{"formula": "am-InGaZnO4", "case": "O atom (neighbours Ga at 2.00 Å (which has 4 O), Zn at 2.08 Å (4 O), In at 2.09 Å (4 O), Zn at 2.14 Å (4 O); 3.72 Å from the defect) at interstitial H (charge -1; as H on metal; nearest metals Zn at 1.6 Å, Ga at 1.9 Å, Zn at 2.7 Å, Zn at 3.0 Å and Zn at 3.6 Å)", "xc": "r²SCAN", "remark": "not checked against measurements; a learned potential made the glass; usually not the lowest form at this charge; without the cell's charged background, about 0.2 eV higher per unit of positive charge; with the core hole its sign may differ", "initial-state ΔBE(O 1s) vs. the O mean in the defect-free film [eV]": 0.54, "initial-state contribution to the O 1s binding energy shift, referenced to the same atom with no defect present [eV]": -0.59}